SrZnBi2 intermetallic in No. 62 by r2SCAN+rVV10 => absorption of a small sphere in water (400 to 700 nm) 10 μm²/μm³, absorption of a small sphere in water (700 to 1350 nm) 5.4 μm²/μm³
Ca2ZnSn2 in C2/m by r2SCAN (remark: metallic, and in good metals electrons carry most of the heat) => bulk over shear modulus 1.57, longitudinal sound speed 4.23 km/s, transverse sound speed 2.49 km/s, mean sound speed 2.76 km/s, Debye temperature 275 K, minimum lattice thermal conductivity 0.58 W/(m K)
BaPb2MnCl8 in P2/m by r2SCAN+U+rVV10 => mean field temperature 2.5 K, Curie Weiss temperature -3.8 K, magnon bandwidth 0.32 meV
D022-ordered CrNi3 by r2SCAN => plasma frequency 3.75 eV, rms Fermi velocity 2.44 ×10⁵ m/s, resistivity times mean free path 9.70 ×10⁻¹⁶ Ω m², lowest plasma frequency 3.26 eV, highest plasma frequency 3.97 eV, resistivity times mean free path along best axis 9.02 ×10⁻¹⁶ Ω m²
Ti5Co4Al intermetallic in No. 123 by r2SCAN => theoretical band gap 0.00 eV
MoRh2B4 (molybdenum rhodium boride) in No. 71 by r2SCAN => states at the Fermi level 0.25 per eV per atom
CuMg30NiO32 (copper magnesium nickel oxide) in No. 123 by r2SCAN+U => net moment 0.02 μB/atom
ScPd15Zn4 in P4/mmm by r2SCAN => states at the Fermi level 0.96 per eV per atom
LuPuO4 (lutetium plutonium oxide) in No. 123 by r2SCAN+U => sizes of spin moments (with spin-orbit coupling, Pu) 2.77 μB, net spin moment (with spin-orbit coupling) 2.86 μB per formula unit
Na3Mg2TaO6 (sodium magnesium tantalum oxide) in No. 12 by r2SCAN => volume 10.9 Å³/atom
Pd2AgZn intermetallic in No. 123 by r2SCAN => volume 15.0 Å³/atom
Sr2CaSn6 intermetallic in No. 12 by r2SCAN => bulk modulus 38 GPa
Ag5SF4 in No. 87 by r2SCAN => mean Bader charge (Ag) 0.73 e, mean Bader charge (S) -0.60 e, mean Bader charge (F) -0.76 e
Sc2CuAg intermetallic in No. 225 by r2SCAN => mean Bader basin volume (Sc) 11.9 Å³, mean Bader basin volume (Cu) 23.2 Å³, mean Bader basin volume (Ag) 27.1 Å³
Tl2Fe(SeO3)2 in No. 12 by r2SCAN+U+rVV10 => hole density of states mass 14 m_e, effective density of valence states at 300 K 1.3e+21 per cm³, distance to the next valence band of its spin 0.75 eV
CaScPt intermetallic in No. 129 by r2SCAN => elastic constant (C11) 78.2 GPa, elastic constant (C12) 50.3 GPa, elastic constant (C13) 48.1 GPa, elastic constant (C33) 82.4 GPa, elastic constant (C44) 11.6 GPa, elastic constant (C66) 16.6 GPa